| Crystal | Symmetry | System | observed | Theory | Remark | Result |
|---|---|---|---|---|---|---|
| Ba3PbTa2O9 | P63/mmc | - | - | AM05 | doubtful: it includes the strain energy of another functional's geometry | E_f -2.8 eV/atom |
| W2MoS3Se3 | Cm | +1.6% biaxial strain in the (001) plane | - | PET-OMat-S+D3(BJ) (machine-learned potential) | - | mean atomic volume 19 Å3/atom |
| BaSrZr2O6 | Amm2 | - | - | GGA-PBE | - | calculated lowest direct bandgap 3.594 eV |
| Ba2TiSnO6 | P4/mmm | +2% biaxial strain in the (001) plane | - | PET-OMAD-S (machine-learned potential) | - | mean atomic volume 14 Å3/atom |
| CdAs2O6 | P-31m | +3% biaxial strain in the (0001) plane | - | HSE06+D3(BJ) | - | calculated lowest direct bandgap 3.498 eV |
| BiNbTe4 | P21/m | at 3 GPa | - | rev-vdW-DF2 | - | near-Fermi-level density of states (DOS, window half-width ≈ 0.4 eV) 0.607 states/eV per atom |
| MgSiAs2 | Pna21 | - | - | r²SCAN | doubtful: it includes the strain energy of another functional's geometry | E_f -0.4 eV/atom |
| InGaAl2N4 | P-42m | -0.5% biaxial strain in the (001) plane | - | PBE0 | - | calculated lowest direct bandgap 3.852 eV |
| WTi2V2C5 | R3m | - | - | GGA-PBE | - | cell parameter a 3.021 Å; c 37.07 Å; volumetric mass density 7.510 g/cm3; average nearest-neighbor distance 2.127 Å; shortest C–X distance (X in the first shell) 2.075 Å; largest C–ligand distance in the first coordination shell 2.178 Å |
| Mg2PdZn | P4/mmm | +1% uniaxial strain along [001] | - | revPBE | - | wavenumber of the lowest-lying optical phonon at the Brillouin zone centre (negative if imaginary) 93.92 cm⁻¹ |
| ScZn2Ge | P4/mmm | - | - | GGA-PBEsol | - | volumetric mass density 6.452 g/cm3; average nearest-neighbor distance 2.770 Å; cell parameter a 3.917 Å; c 4.165 Å; average distance from the Sc site to its 12 nearest neighbors 2.829 Å |
| Sn2HfTiO6 | Amm2 | +2.4% uniaxial strain along [001] | - | GGA-PBEsol | - | effective mass of electrons 0.99 m₀ |
| MgCdS2 | R3m | +1% biaxial strain in the (0001) plane | - | GGA-PBEsol | - | mean atomic volume 24 Å3/atom |
| Cs2PbPBr | Cmmm | - | - | PET-OMAD-S (machine-learned potential) | without LO-TO splitting | highest-frequency Γ mode without LO–TO splitting 169 cm⁻¹ |
| MoO2 | - | free-standing 2D crystal | - | GGA-PBEsol | - | ionization potential 6.7 eV |
| HfZr3O8 | Cmmm | - | - | MACE-MPA-0+D3(BJ) (machine-learned potential) | - | mean atomic volume 13 Å3/atom |
| rock-salt HfN | Fm-3m | - | density = 13.8 g/cm³ (cubic, 298 K), a = 4.525 Å (rock-salt) | GGA-PBEsol | - | volumetric mass density 13.97 g/cm3; cell parameter a 4.507 Å |
| PdIrSi | P-62m | - | - | PET-OMat-S (machine-learned potential) | - | bulk modulus K 211 GPa |
| Cd2Ta2O7 | Fd-3m | - | - | PBE0@PBE | - | calculated lowest direct bandgap 4.670 eV |
| MgZnO2 | R-3m | -2.4% biaxial strain in the (0001) plane | - | rigid-ion Morse (force field) | - | E_strain 13.15 meV per atom; mean in-plane stress σ_∥ (positive = tensile) -9.847 GPa |
| Sn9Si7 | Cm | +3.6% biaxial strain in the (001) plane | - | DFT-LDA | - | E_strain 20.86 meV per atom; mean in-plane stress σ_∥ (positive = tensile) 3.351 GPa |
| HfZrO4 | P4/mmm | - | - | HSE | - | calculated E_g 5.0 eV |
| InAl2Sb3 | P3m1 | - | - | PET-OMAD-S (machine-learned potential) | without LO-TO splitting | highest-frequency Γ mode without LO–TO splitting 317 cm⁻¹ |
| Rb2S | Fm-3m | on the lattice of K2S | - | GGA-PBE | - | wavenumber of the lowest-lying optical phonon at the Brillouin zone centre (negative if imaginary) 96.22 cm⁻¹; mean electronic dielectric constant ε_∞ 3.270 |
| AuCl | - | free-standing 2D crystal, on the lattice of AuBr | - | RPBE | - | ionization potential 5.8 eV |
| B1 AlSb | - | - | AlSb (F-43m): band gap = 1.62 eV (300 K) | HSEsol | - | calculated E_g 0.0 eV |
| ScGaN2 | R-3m | - | - | AM05 | - | calculated lowest direct bandgap 1.206 eV |
| In3GaTe2Se2 | P3m1 | - | - | PBE+D3(BJ) | doubtful: the gap is so narrow that the bands may be inverted | harmonic average of the effective mass of holes over crystal directions 0.081 m₀ |
| W3MoO12 | I4mm | -0.8% uniaxial strain along [001] | - | PET-OMat-S (machine-learned potential) | - | mean atomic volume 14 Å3/atom |
| Ag2Y | Fd-3m | - | - | GGA-PBE | - | wavenumber of the lowest-lying optical phonon at the Brillouin zone centre (negative if imaginary) 55.21 cm⁻¹ |
| Y2Sc5AlN8 | P4/mmm | - | - | GGA-PBEsol | - | modulus of rigidity (Hill average) 144.9 GPa; VRH-averaged elastic modulus E 349.7 GPa; elastic stiffness constant C11 373.4 GPa; elastic stiffness constant C12 95.90 GPa; elastic stiffness constant C13 110.5 GPa; elastic stiffness constant C33 413.4 GPa |
| BaNbO2S | P4/mmm | - | - | DFT-LDA | - | near-Fermi-level density of states (DOS, window half-width ≈ 0.2 eV) 0.263 states/eV per atom; modulus of rigidity (Hill average) 73.33 GPa; VRH-averaged elastic modulus E 188.6 GPa; elastic stiffness constant C11 298.1 GPa; elastic stiffness constant C12 153.3 GPa; elastic stiffness constant C13 47.92 GPa |